Relaxed structures from a DFT study of the etch step *Al + *OH + HCl(g) + H2O(g) → *Al-Cl + H2O(g) + H2O(g) (HCl turning OH into H2O, with H2O as the proton's relay) on hydroxylated α-Al2O3(0001), with 5.1 terminal OH and 5.1 bridging OH per nm²

They can include metastable forms, forms that only their symmetry keeps from distorting, and reference structures, such as a clean host or a free molecule. Many lattices were held, and may come from another functional. Learned potentials proposed many of the starting structures, and made any amorphous part.

A slab (56 Al, 1 Cl, 31 H and 99 O atoms), relaxed in r2SCAN+rVV10 with the first 56 atoms held:
187
Lattice="12.5758 0 0 -6.2879 10.891 0 0 0 27.5" pbc="T T F"
H 12.078 0.426 6
H 7.579 1.984 6.002
H 3.086 3.545 6.004
H -1.402 5.098 6.001
H 6.686 6.653 6.001
H 2.189 8.203 6
H -2.3 9.76 6
O 7.993 1.371 6.608
O 3.509 2.935 6.607
O -0.982 4.489 6.608
O 7.103 6.043 6.608
O 2.608 7.594 6.608
O -1.886 9.149 6.608
O 6.199 10.703 6.608
H 1.772 1.181 8.071
H 9.855 2.739 8.071
H 5.36 4.297 8.069
H 0.868 5.855 8.068
H -3.622 7.409 8.069
H 4.464 8.963 8.069
H -0.028 10.52 8.068
Al 7.934 1.521 8.303
Al 3.443 3.078 8.303
Al -1.048 4.633 8.303
Al 7.036 6.189 8.303
Al 2.545 7.744 8.303
Al -1.947 9.3 8.302
Al 6.138 10.855 8.303
O 1.209 1.086 8.858
O 9.293 2.642 8.858
O 4.803 4.198 8.859
O 0.311 5.755 8.858
O -4.18 7.31 8.858
O 3.904 8.866 8.857
O -0.588 10.422 8.857
O 10.981 0.625 9.012
O 3.784 1.529 9.037
O 6.489 2.181 9.012
O -0.707 3.085 9.038
O 1.997 3.737 9.011
O 7.378 4.64 9.038
O -2.493 5.293 9.012
O 2.887 6.196 9.038
O 5.591 6.848 9.012
O -1.605 7.752 9.038
O 1.1 8.405 9.012
O 6.479 9.307 9.038
O -3.392 9.96 9.012
O 1.988 10.864 9.038
Al 5.336 1.127 9.858
Al 0.844 2.683 9.858
Al 8.929 4.239 9.858
Al 4.438 5.794 9.858
Al -0.054 7.351 9.858
Al -4.545 8.906 9.858
Al 3.539 10.462 9.858
Al 2.732 0.521 10.201
Al 10.816 2.076 10.203
Al 6.324 3.63 10.2
Al 1.834 5.187 10.203
Al -2.657 6.745 10.196
Al 5.424 8.301 10.2
Al 0.935 9.858 10.203
O 4.306 0.08 11.088
O 6.748 0.551 11.124
O 9.606 0.961 11.144
O -0.188 1.637 11.101
O 2.248 2.105 11.125
O 5.118 2.523 11.136
O 7.899 3.193 11.095
O 10.338 3.661 11.124
O 0.624 4.076 11.14
O 3.408 4.746 11.103
O 5.844 5.215 11.124
O 8.711 5.631 11.135
O -1.084 6.304 11.095
O 1.359 6.771 11.131
O 4.216 7.187 11.141
O 6.996 7.86 11.094
O -3.138 8.325 11.116
O -0.272 8.738 11.134
O 2.508 9.417 11.102
O 4.946 9.884 11.131
O -4.77 10.299 11.134
Al -0.914 4.674 11.948
Al 7.17 6.226 11.938
Al -1.814 9.341 11.944
Al 12.561 0.006 11.958
Al 8.065 1.563 11.96
Al 3.58 3.107 11.959
Al 2.679 7.785 11.959
Al -4.478 8.816 12.444
Al 5.404 1.029 12.462
Al 0.918 2.582 12.465
Al 8.994 4.141 12.45
Al 4.506 5.686 12.459
Al 0.018 7.264 12.456
Al 3.602 10.373 12.461
O 3.86 1.64 13.247
O 8.354 0.073 13.291
O 11.22 0.49 13.293
O 1.09 0.949 13.328
O 6.727 2.037 13.288
O 9.172 2.511 13.306
O -0.627 3.184 13.278
O 2.237 3.609 13.287
O 4.684 4.067 13.336
O 7.458 4.74 13.265
O -2.257 5.155 13.285
O 0.185 5.628 13.313
O 2.978 6.297 13.29
O 5.824 6.715 13.28
O 8.269 7.185 13.302
O -1.523 7.854 13.265
O 1.344 8.268 13.295
O 3.778 8.735 13.326
O 6.561 9.413 13.271
O -3.163 9.814 13.259
O -0.697 10.277 13.28
Al 2.69 0.502 14.238
Al 10.731 2.075 14.208
Al 1.756 5.186 14.207
Al -2.727 6.756 14.195
Al 5.352 8.304 14.191
Al 0.845 9.87 14.231
Al 6.258 3.6 14.253
Al -0.847 4.584 14.541
Al 7.23 6.138 14.511
Al -1.736 9.272 14.532
Al 8.117 1.465 14.566
Al 3.656 3 14.553
Al 2.746 7.697 14.561
Al -6.231 10.81 14.557
O 6.96 0.426 15.449
O 9.688 1.072 15.376
O 2.476 1.971 15.383
O 5.179 2.598 15.405
O -1.997 3.536 15.415
O 0.699 4.184 15.373
O 6.102 5.087 15.391
O 8.781 5.768 15.362
O 1.601 6.634 15.412
O 4.309 7.282 15.414
O -2.885 8.206 15.395
O -0.193 8.837 15.372
O 5.183 9.746 15.4
O -4.698 10.391 15.414
O -2.12 10.87 15.38
O 7.778 3.075 15.501
O -1.219 6.18 15.536
O 6.86 7.741 15.516
O -0.31 1.513 15.59
O 3.279 4.605 15.597
O 2.385 9.289 15.578
Al 9.098 4.195 16.022
Al 1.055 2.639 16.106
Al 4.648 5.705 16.086
Al 0.143 7.292 16.104
Al -4.345 8.828 16.073
Al 3.74 10.418 16.113
H 6.216 7.712 16.243
Al 5.552 1.106 16.309
H -1.765 6.084 16.334
H 1.796 9.22 16.349
H -2.489 10.764 16.289
H 11.679 1.411 16.359
H 7.311 2.876 16.392
H 2.673 4.493 16.352
O 4.618 0.391 17.639
O 9.008 4.492 17.747
O 1.158 2.874 17.8
O 4.851 5.737 17.826
O 0.05 7.362 17.806
O -4.546 8.537 17.789
O 3.729 10.612 17.805
Cl 6.71 2.346 18.05
H 8.033 5.446 18.167
H 6.386 6.007 18.228
H 7.649 7.134 18.247
H 1.676 2.276 18.34
H 8.979 3.739 18.349
H 4.769 4.892 18.283
H 0.49 6.73 18.375
H -3.986 8.988 18.427
H 4.062 9.989 18.449
H 4.899 0.58 18.534
O 7.348 6.186 18.513

A slab (56 Al, 1 Cl, 31 H and 99 O atoms), relaxed in r2SCAN+rVV10 with the first 56 atoms held:
187
Lattice="12.5758 0 0 -6.2879 10.891 0 0 0 27.5" pbc="T T F"
H 12.078 0.426 6
H 7.579 1.984 6.002
H 3.086 3.545 6.004
H -1.402 5.098 6.001
H 6.686 6.653 6.001
H 2.189 8.203 6
H -2.3 9.76 6
O 7.993 1.371 6.608
O 3.509 2.935 6.607
O -0.982 4.489 6.608
O 7.103 6.043 6.608
O 2.608 7.594 6.608
O -1.886 9.149 6.608
O 6.199 10.703 6.608
H 1.772 1.181 8.071
H 9.855 2.739 8.071
H 5.36 4.297 8.069
H 0.868 5.855 8.068
H -3.622 7.409 8.069
H 4.464 8.963 8.069
H -0.028 10.52 8.068
Al 7.934 1.521 8.303
Al 3.443 3.078 8.303
Al -1.048 4.633 8.303
Al 7.036 6.189 8.303
Al 2.545 7.744 8.303
Al -1.947 9.3 8.302
Al 6.138 10.855 8.303
O 1.209 1.086 8.858
O 9.293 2.642 8.858
O 4.803 4.198 8.859
O 0.311 5.755 8.858
O -4.18 7.31 8.858
O 3.904 8.866 8.857
O -0.588 10.422 8.857
O 10.981 0.625 9.012
O 3.784 1.529 9.037
O 6.489 2.181 9.012
O -0.707 3.085 9.038
O 1.997 3.737 9.011
O 7.378 4.64 9.038
O -2.493 5.293 9.012
O 2.887 6.196 9.038
O 5.591 6.848 9.012
O -1.605 7.752 9.038
O 1.1 8.405 9.012
O 6.479 9.307 9.038
O -3.392 9.96 9.012
O 1.988 10.864 9.038
Al 5.336 1.127 9.858
Al 0.844 2.683 9.858
Al 8.929 4.239 9.858
Al 4.438 5.794 9.858
Al -0.054 7.351 9.858
Al -4.545 8.906 9.858
Al 3.539 10.462 9.858
Al 2.731 0.521 10.202
Al 10.816 2.077 10.202
Al 6.324 3.632 10.2
Al 1.833 5.188 10.2
Al -2.659 6.744 10.2
Al 5.428 8.299 10.202
Al 0.934 9.856 10.199
O 4.302 0.081 11.098
O 6.743 0.547 11.12
O 9.608 0.96 11.136
O -0.186 1.636 11.101
O 2.252 2.104 11.129
O 5.112 2.519 11.138
O 7.898 3.193 11.092
O 10.34 3.662 11.124
O 0.623 4.072 11.138
O 3.405 4.748 11.098
O 5.845 5.216 11.124
O 8.711 5.634 11.137
O -1.088 6.306 11.095
O 1.354 6.774 11.121
O 4.218 7.188 11.137
O 7.002 7.859 11.102
O -3.138 8.328 11.127
O -0.275 8.743 11.138
O 2.508 9.416 11.095
O 4.95 9.883 11.128
O -4.765 10.299 11.141
Al 8.067 1.561 11.947
Al -0.915 4.677 11.949
Al 2.678 7.784 11.947
Al 12.561 0.003 11.953
Al 3.576 3.117 11.958
Al 7.173 6.223 11.955
Al -1.814 9.339 11.952
Al 5.4 1.035 12.454
Al 0.91 2.587 12.46
Al 8.999 4.142 12.459
Al 4.51 5.697 12.456
Al 0.01 7.258 12.454
Al -4.473 8.802 12.461
Al 3.607 10.371 12.456
O 8.356 0.074 13.272
O 11.221 0.488 13.287
O 1.088 0.958 13.329
O 3.862 1.631 13.28
O 6.725 2.04 13.269
O 9.178 2.502 13.291
O -0.632 3.183 13.282
O 2.235 3.6 13.289
O 4.68 4.065 13.317
O 7.46 4.75 13.257
O -2.262 5.15 13.292
O 0.189 5.616 13.287
O 2.969 6.298 13.265
O 5.831 6.716 13.28
O 8.282 7.178 13.338
O -1.528 7.855 13.276
O 1.337 8.27 13.282
O 3.78 8.739 13.314
O 6.566 9.409 13.281
O -3.16 9.823 13.292
O -0.712 10.294 13.309
Al 2.662 0.519 14.233
Al 10.729 2.082 14.22
Al 6.27 3.623 14.217
Al 1.75 5.189 14.195
Al 5.351 8.294 14.208
Al 0.859 9.863 14.21
Al -2.719 6.726 14.264
Al 8.141 1.484 14.539
Al -0.864 4.584 14.537
Al 7.245 6.122 14.547
Al 2.746 7.694 14.539
Al -1.745 9.249 14.538
Al 6.33 10.809 14.545
Al 3.652 3.028 14.556
O 6.993 0.432 15.412
O 9.687 1.062 15.375
O 2.488 1.985 15.424
O 5.201 2.618 15.386
O 7.791 3.099 15.438
O -2.02 3.53 15.435
O 0.694 4.189 15.369
O 6.074 5.085 15.384
O 8.765 5.731 15.432
O 1.599 6.639 15.389
O 4.294 7.291 15.378
O -2.895 8.209 15.425
O -0.194 8.858 15.374
O 5.185 9.749 15.406
O -4.701 10.41 15.41
O -1.198 6.195 15.475
O 6.86 7.726 15.546
O 2.374 9.287 15.549
O -2.122 10.853 15.506
O -0.323 1.512 15.554
O 3.277 4.625 15.557
Al 5.532 1.066 16.111
Al 1.026 2.641 16.097
Al 4.639 5.739 16.101
Al 0.138 7.292 16.073
Al -4.364 8.841 16.078
Al 3.73 10.404 16.106
H 11.684 1.421 16.338
H 7.278 2.997 16.266
Al 9.15 4.222 16.26
H 2.69 4.544 16.328
H 6.295 7.616 16.33
H 1.797 9.195 16.327
H -1.624 5.923 16.353
H -2.586 10.725 16.351
O -2.217 5.163 17.526
O 5.209 0.951 17.783
O 0.848 2.815 17.793
O 4.643 5.876 17.808
O 0.083 7.36 17.781
O -4.412 8.739 17.811
O 3.676 10.541 17.805
H -1.544 4.637 17.982
Cl 8.008 3.665 18.145
H -2.729 5.818 18.226
H 5.083 5.203 18.332
H 0.656 6.838 18.341
H 5.846 0.683 18.444
H -4.749 9.446 18.363
H 3.952 9.857 18.414
H 1.327 2.312 18.451
H -3.827 7.433 18.617
O -3.52 6.582 19.043
H 8.27 6.027 19.144

A slab (56 Al, 1 Cl, 31 H and 99 O atoms), relaxed in r2SCAN+rVV10 with the first 56 atoms held:
187
Lattice="12.5758 0 0 -6.2879 10.891 0 0 0 27.5" pbc="T T F"
H 12.078 0.426 6
H 7.579 1.984 6.002
H 3.086 3.545 6.004
H -1.402 5.098 6.001
H 6.686 6.653 6.001
H 2.189 8.203 6
H -2.3 9.76 6
O 7.993 1.371 6.608
O 3.509 2.935 6.607
O -0.982 4.489 6.608
O 7.103 6.043 6.608
O 2.608 7.594 6.608
O -1.886 9.149 6.608
O 6.199 10.703 6.608
H 1.772 1.181 8.071
H 9.855 2.739 8.071
H 5.36 4.297 8.069
H 0.868 5.855 8.068
H -3.622 7.409 8.069
H 4.464 8.963 8.069
H -0.028 10.52 8.068
Al 7.934 1.521 8.303
Al 3.443 3.078 8.303
Al -1.048 4.633 8.303
Al 7.036 6.189 8.303
Al 2.545 7.744 8.303
Al -1.947 9.3 8.302
Al 6.138 10.855 8.303
O 1.209 1.086 8.858
O 9.293 2.642 8.858
O 4.803 4.198 8.859
O 0.311 5.755 8.858
O -4.18 7.31 8.858
O 3.904 8.866 8.857
O -0.588 10.422 8.857
O 10.981 0.625 9.012
O 3.784 1.529 9.037
O 6.489 2.181 9.012
O -0.707 3.085 9.038
O 1.997 3.737 9.011
O 7.378 4.64 9.038
O -2.493 5.293 9.012
O 2.887 6.196 9.038
O 5.591 6.848 9.012
O -1.605 7.752 9.038
O 1.1 8.405 9.012
O 6.479 9.307 9.038
O -3.392 9.96 9.012
O 1.988 10.864 9.038
Al 5.336 1.127 9.858
Al 0.844 2.683 9.858
Al 8.929 4.239 9.858
Al 4.438 5.794 9.858
Al -0.054 7.351 9.858
Al -4.545 8.906 9.858
Al 3.539 10.462 9.858
Al 2.732 0.52 10.2
Al 10.814 2.076 10.199
Al 6.325 3.633 10.203
Al 1.833 5.189 10.199
Al -2.659 6.744 10.201
Al 5.427 8.299 10.202
Al 0.936 9.856 10.202
O 4.306 0.08 11.096
O 6.745 0.55 11.129
O 9.606 0.964 11.139
O -0.187 1.634 11.091
O 2.253 2.102 11.119
O 5.115 2.518 11.138
O 7.895 3.194 11.101
O 10.334 3.661 11.123
O 0.624 4.076 11.131
O 3.408 4.75 11.094
O 5.848 5.218 11.13
O 8.707 5.631 11.142
O -1.085 6.304 11.095
O 1.356 6.773 11.126
O 4.22 7.188 11.14
O 7 7.859 11.1
O -3.137 8.326 11.127
O -0.273 8.744 11.139
O 2.509 9.415 11.1
O 4.946 9.881 11.125
O -4.765 10.296 11.139
Al 12.557 0.003 11.947
Al 3.576 3.118 11.945
Al -0.914 4.67 11.945
Al 8.069 1.562 11.96
Al 7.17 6.229 11.963
Al 2.682 7.781 11.957
Al -1.812 9.339 11.952
Al 0.912 2.585 12.447
Al 5.405 1.033 12.457
Al 8.992 4.146 12.457
Al 4.51 5.699 12.461
Al 0.019 7.255 12.456
Al -4.478 8.809 12.459
Al 3.603 10.363 12.458
O 8.355 0.078 13.279
O 11.216 0.484 13.277
O 1.081 0.954 13.303
O 3.863 1.622 13.271
O 6.723 2.047 13.294
O 9.166 2.515 13.313
O -0.626 3.185 13.252
O 2.234 3.592 13.265
O 4.683 4.063 13.31
O 7.457 4.747 13.287
O -2.256 5.158 13.284
O 0.191 5.622 13.309
O 2.972 6.3 13.271
O 5.83 6.716 13.298
O 8.274 7.176 13.322
O -1.52 7.852 13.269
O 1.341 8.271 13.285
O 3.782 8.735 13.326
O 6.557 9.401 13.275
O -3.15 9.822 13.284
O -0.711 10.294 13.32
Al 2.649 0.516 14.207
Al 10.745 2.067 14.199
Al 6.248 3.635 14.237
Al 1.767 5.175 14.217
Al -2.729 6.738 14.214
Al 5.354 8.294 14.238
Al 0.863 9.855 14.217
Al 3.636 3.016 14.531
Al -0.837 4.58 14.529
Al -1.741 9.246 14.544
Al 6.335 10.801 14.537
Al 8.124 1.486 14.56
Al 7.24 6.137 14.565
Al 2.749 7.692 14.551
O 6.978 0.419 15.414
O 9.679 1.073 15.374
O 2.486 1.969 15.402
O 5.177 2.622 15.386
O -1.977 3.517 15.374
O 0.697 4.168 15.367
O 6.061 5.11 15.425
O 8.795 5.718 15.404
O 1.592 6.639 15.394
O 4.298 7.291 15.405
O -2.89 8.187 15.395
O -0.193 8.844 15.378
O 5.185 9.757 15.408
O -4.69 10.401 15.356
O -0.322 1.503 15.52
O 7.749 3.092 15.546
O 3.24 4.608 15.463
O -1.209 6.174 15.547
O 6.9 7.735 15.573
O 2.378 9.291 15.556
O -2.114 10.832 15.57
Al 5.524 1.074 16.099
Al 1.031 2.621 16.102
Al 9.154 4.146 16.078
Al 4.572 5.712 16.108
Al 0.15 7.293 16.106
Al -4.323 8.872 16.105
Al 3.734 10.416 16.107
H 11.717 1.403 16.326
H 2.781 4.518 16.322
H -1.781 6.084 16.328
H 1.825 9.183 16.349
H 7.197 3.114 16.39
H 6.427 7.533 16.401
H -2.679 10.717 16.357
O 4.009 5.423 17.7
O 5.459 1.184 17.827
O 0.818 2.682 17.793
O 9.265 4.06 17.808
O 0.094 7.433 17.806
O -4.241 9.165 17.785
O 3.648 10.552 17.806
O 6.757 3.505 17.978
H 6.21 2.713 18.216
H 10.047 3.635 18.17
H 7.687 3.417 18.295
H 6.639 5.076 18.31
H 5.728 0.444 18.377
H 1.273 2.113 18.413
H 0.551 6.814 18.377
H -3.857 8.533 18.394
H 4.123 9.986 18.413
H 4.351 5.814 18.501
Cl 6.818 6.394 18.552

A slab (56 Al, 1 Cl, 31 H and 99 O atoms), relaxed in r2SCAN+rVV10 with the first 56 atoms held:
187
Lattice="12.5758 0 0 -6.2879 10.891 0 0 0 27.5" pbc="T T F"
H 12.078 0.426 6
H 7.579 1.984 6.002
H 3.086 3.545 6.004
H -1.402 5.098 6.001
H 6.686 6.653 6.001
H 2.189 8.203 6
H -2.3 9.76 6
O 7.993 1.371 6.608
O 3.509 2.935 6.607
O -0.982 4.489 6.608
O 7.103 6.043 6.608
O 2.608 7.594 6.608
O -1.886 9.149 6.608
O 6.199 10.703 6.608
H 1.772 1.181 8.071
H 9.855 2.739 8.071
H 5.36 4.297 8.069
H 0.868 5.855 8.068
H -3.622 7.409 8.069
H 4.464 8.963 8.069
H -0.028 10.52 8.068
Al 7.934 1.521 8.303
Al 3.443 3.078 8.303
Al -1.048 4.633 8.303
Al 7.036 6.189 8.303
Al 2.545 7.744 8.303
Al -1.947 9.3 8.302
Al 6.138 10.855 8.303
O 1.209 1.086 8.858
O 9.293 2.642 8.858
O 4.803 4.198 8.859
O 0.311 5.755 8.858
O -4.18 7.31 8.858
O 3.904 8.866 8.857
O -0.588 10.422 8.857
O 10.981 0.625 9.012
O 3.784 1.529 9.037
O 6.489 2.181 9.012
O -0.707 3.085 9.038
O 1.997 3.737 9.011
O 7.378 4.64 9.038
O -2.493 5.293 9.012
O 2.887 6.196 9.038
O 5.591 6.848 9.012
O -1.605 7.752 9.038
O 1.1 8.405 9.012
O 6.479 9.307 9.038
O -3.392 9.96 9.012
O 1.988 10.864 9.038
Al 5.336 1.127 9.858
Al 0.844 2.683 9.858
Al 8.929 4.239 9.858
Al 4.438 5.794 9.858
Al -0.054 7.351 9.858
Al -4.545 8.906 9.858
Al 3.539 10.462 9.858
Al 2.732 0.52 10.2
Al 10.814 2.076 10.199
Al 6.325 3.633 10.203
Al 1.833 5.189 10.198
Al -2.659 6.744 10.201
Al 5.427 8.299 10.202
Al 0.936 9.856 10.202
O 4.306 0.08 11.096
O 6.745 0.55 11.129
O 9.606 0.963 11.139
O -0.187 1.634 11.091
O 2.253 2.102 11.119
O 5.116 2.518 11.139
O 7.895 3.194 11.101
O 10.334 3.661 11.122
O 0.624 4.076 11.131
O 3.408 4.749 11.094
O 5.848 5.218 11.13
O 8.707 5.631 11.143
O -1.085 6.304 11.095
O 1.356 6.773 11.125
O 4.22 7.188 11.14
O 7 7.859 11.1
O -3.137 8.326 11.127
O -0.273 8.744 11.139
O 2.509 9.415 11.099
O 4.946 9.882 11.125
O -4.765 10.296 11.139
Al 12.558 0.003 11.947
Al 3.576 3.118 11.946
Al -0.914 4.67 11.944
Al 8.069 1.562 11.96
Al 7.17 6.229 11.963
Al 2.682 7.781 11.956
Al -1.813 9.339 11.951
Al 0.913 2.585 12.447
Al 5.406 1.034 12.458
Al 8.992 4.146 12.457
Al 4.51 5.698 12.461
Al 0.018 7.255 12.456
Al -4.478 8.809 12.459
Al 3.603 10.364 12.458
O 8.355 0.078 13.278
O 11.216 0.484 13.278
O 1.081 0.954 13.303
O 3.863 1.622 13.271
O 6.723 2.047 13.295
O 9.167 2.515 13.312
O -0.626 3.184 13.251
O 2.234 3.592 13.265
O 4.684 4.063 13.312
O 7.456 4.747 13.288
O -2.256 5.158 13.283
O 0.191 5.622 13.308
O 2.972 6.3 13.271
O 5.83 6.716 13.298
O 8.273 7.176 13.323
O -1.521 7.852 13.269
O 1.34 8.271 13.284
O 3.781 8.736 13.324
O 6.557 9.402 13.275
O -3.151 9.822 13.283
O -0.711 10.294 13.319
Al 2.649 0.516 14.207
Al 10.745 2.067 14.198
Al 6.249 3.634 14.241
Al 1.766 5.176 14.216
Al -2.729 6.737 14.215
Al 5.353 8.295 14.236
Al 0.864 9.855 14.217
Al 3.636 3.017 14.532
Al -0.837 4.579 14.528
Al 2.748 7.692 14.549
Al -1.741 9.245 14.544
Al 6.335 10.801 14.538
Al 8.125 1.487 14.56
Al 7.239 6.137 14.566
O 6.979 0.419 15.413
O 9.68 1.073 15.376
O 2.486 1.969 15.4
O 5.177 2.621 15.388
O -1.977 3.517 15.373
O 0.697 4.168 15.367
O 6.06 5.111 15.428
O 8.794 5.718 15.404
O 1.591 6.64 15.393
O 4.297 7.292 15.401
O -2.891 8.187 15.395
O -0.193 8.844 15.377
O 5.184 9.757 15.408
O -4.689 10.4 15.356
O -0.321 1.504 15.522
O 7.75 3.091 15.547
O 3.239 4.609 15.466
O -1.211 6.174 15.543
O 6.898 7.736 15.572
O 2.375 9.291 15.55
O -2.115 10.832 15.568
Al 5.524 1.071 16.098
Al 1.033 2.622 16.101
Al 9.154 4.146 16.078
Al 4.57 5.715 16.107
Al 0.148 7.292 16.105
Al -4.324 8.87 16.106
Al 3.733 10.414 16.107
H 11.716 1.404 16.326
H 2.772 4.52 16.321
H -1.778 6.082 16.327
H 1.822 9.187 16.344
H 7.205 3.106 16.398
H 6.418 7.541 16.397
H -2.68 10.721 16.354
O 4.003 5.452 17.703
O 5.456 1.166 17.827
O 0.837 2.686 17.794
O 9.271 4.062 17.808
O 0.075 7.427 17.804
O -4.254 9.155 17.788
O 3.635 10.54 17.805
O 6.774 3.458 17.979
H 6.234 2.659 18.215
H 10.062 3.649 18.166
H 7.703 3.378 18.299
H 6.66 5.048 18.327
H 5.704 0.417 18.373
H 1.304 2.121 18.409
H 0.531 6.814 18.382
H -3.874 8.522 18.398
H 4.089 9.954 18.411
H 4.38 5.821 18.499
Cl 6.834 6.361 18.574

A slab (56 Al, 1 Cl, 27 H and 97 O atoms), relaxed in r2SCAN+rVV10 with the first 56 atoms held:
181
Lattice="12.5758 0 0 -6.2879 10.891 0 0 0 27.5" pbc="T T F"
H 12.078 0.426 6
H 7.579 1.984 6.002
H 3.086 3.545 6.004
H -1.402 5.098 6.001
H 6.686 6.653 6.001
H 2.189 8.203 6
H -2.3 9.76 6
O 7.993 1.371 6.608
O 3.509 2.935 6.607
O -0.982 4.489 6.608
O 7.103 6.043 6.608
O 2.608 7.594 6.608
O -1.886 9.149 6.608
O 6.199 10.703 6.608
H 1.772 1.181 8.071
H 9.855 2.739 8.071
H 5.36 4.297 8.069
H 0.868 5.855 8.068
H -3.622 7.409 8.069
H 4.464 8.963 8.069
H -0.028 10.52 8.068
Al 7.934 1.521 8.303
Al 3.443 3.078 8.303
Al -1.048 4.633 8.303
Al 7.036 6.189 8.303
Al 2.545 7.744 8.303
Al -1.947 9.3 8.302
Al 6.138 10.855 8.303
O 1.209 1.086 8.858
O 9.293 2.642 8.858
O 4.803 4.198 8.859
O 0.311 5.755 8.858
O -4.18 7.31 8.858
O 3.904 8.866 8.857
O -0.588 10.422 8.857
O 10.981 0.625 9.012
O 3.784 1.529 9.037
O 6.489 2.181 9.012
O -0.707 3.085 9.038
O 1.997 3.737 9.011
O 7.378 4.64 9.038
O -2.493 5.293 9.012
O 2.887 6.196 9.038
O 5.591 6.848 9.012
O -1.605 7.752 9.038
O 1.1 8.405 9.012
O 6.479 9.307 9.038
O -3.392 9.96 9.012
O 1.988 10.864 9.038
Al 5.336 1.127 9.858
Al 0.844 2.683 9.858
Al 8.929 4.239 9.858
Al 4.438 5.794 9.858
Al -0.054 7.351 9.858
Al -4.545 8.906 9.858
Al 3.539 10.462 9.858
Al 2.731 0.521 10.201
Al 10.817 2.076 10.202
Al 6.325 3.632 10.2
Al 1.833 5.188 10.2
Al -2.658 6.744 10.2
Al 5.426 8.3 10.201
Al 0.935 9.856 10.2
O 4.305 0.08 11.094
O 6.745 0.548 11.125
O 9.608 0.964 11.141
O -0.187 1.636 11.098
O 2.252 2.104 11.125
O 5.116 2.519 11.138
O 7.899 3.191 11.096
O 10.337 3.66 11.128
O 0.624 4.075 11.14
O 3.407 4.747 11.095
O 5.846 5.216 11.126
O 8.709 5.631 11.139
O -1.085 6.303 11.096
O 1.354 6.771 11.124
O 4.218 7.187 11.138
O 6.999 7.86 11.096
O -3.138 8.328 11.124
O -0.274 8.743 11.137
O 2.509 9.415 11.095
O 4.948 9.884 11.128
O -4.766 10.299 11.14
Al -1.813 9.34 11.95
Al 12.56 0.005 11.956
Al 8.068 1.559 11.953
Al 3.577 3.115 11.952
Al -0.914 4.673 11.955
Al 7.17 6.229 11.95
Al 2.679 7.783 11.951
Al 5.404 1.03 12.456
Al 0.912 2.588 12.458
Al 8.998 4.143 12.456
Al 4.506 5.699 12.456
Al 0.015 7.255 12.456
Al -4.479 8.811 12.457
Al 3.609 10.365 12.458
O 8.358 0.071 13.272
O 11.22 0.489 13.289
O 1.083 0.956 13.317
O 3.866 1.628 13.268
O 6.731 2.042 13.283
O 9.17 2.512 13.32
O -0.629 3.185 13.274
O 2.238 3.6 13.283
O 4.677 4.067 13.314
O 7.459 4.737 13.271
O -2.254 5.157 13.288
O 0.183 5.624 13.313
O 2.967 6.294 13.267
O 5.831 6.71 13.283
O 8.27 7.177 13.312
O -1.527 7.851 13.266
O 1.34 8.267 13.279
O 3.782 8.734 13.315
O 6.56 9.407 13.276
O -3.154 9.823 13.281
O -0.712 10.29 13.31
Al 2.658 0.514 14.215
Al 10.743 2.073 14.216
Al 6.248 3.625 14.209
Al 1.758 5.182 14.212
Al -2.733 6.743 14.21
Al 5.353 8.294 14.222
Al 0.86 9.847 14.216
Al 8.139 1.46 14.548
Al 3.647 3.022 14.547
Al 7.237 6.133 14.542
Al 2.747 7.687 14.543
Al -1.746 9.243 14.541
Al -0.847 4.585 14.552
Al -6.238 10.805 14.553
O 6.984 0.412 15.401
O 9.692 1.059 15.379
O 2.495 1.966 15.394
O 5.199 2.612 15.372
O -2.001 3.53 15.408
O 0.703 4.171 15.368
O 6.087 5.077 15.397
O 8.791 5.725 15.371
O 1.593 6.632 15.389
O 4.295 7.279 15.372
O -2.904 8.193 15.394
O -0.199 8.838 15.364
O 5.186 9.75 15.408
O -4.688 10.397 15.378
O 6.871 7.721 15.549
O 2.373 9.278 15.546
O -2.115 10.837 15.537
O -0.311 1.514 15.569
O 7.767 3.055 15.555
O 3.28 4.612 15.559
O -1.207 6.181 15.568
Al 5.532 1.061 16.107
Al 1.058 2.631 16.113
Al 9.118 4.174 16.094
Al 4.64 5.733 16.111
Al 0.159 7.301 16.114
Al -4.348 8.844 16.11
Al 3.73 10.396 16.113
H 11.687 1.428 16.348
H 7.204 2.948 16.342
H 1.832 9.168 16.35
H -2.65 10.724 16.342
H 2.724 4.506 16.352
H -1.779 6.102 16.352
H 6.344 7.589 16.357
O 5.408 1.168 17.8
O 1.062 2.808 17.804
O 4.59 5.885 17.805
O 0.176 7.505 17.801
O -4.333 8.819 17.808
O 3.624 10.498 17.806
Cl 9.03 4.237 18.194
H 5.849 0.575 18.409
H 1.579 2.287 18.416
H 5.022 5.285 18.414
H 0.581 6.896 18.418
H -4.822 9.391 18.395
H 3.894 9.819 18.424
